Computed values

| crystal | case | method | shortest nonbonded distance from adsorbate H to surface Cl [Å] |
|---|---|---|---|
| SiHMe3 adsorbed on Ge(100)-(2×1), with one Cl on each dimer atom | coverage 0.78 per nm², intact | r2SCAN+rVV10 | 2.92 |
| EtSH adsorbed on Si(100)-(2×1), with one Cl on each dimer atom | coverage 0.85 per nm², intact | r2SCAN+rVV10 | 2.85 |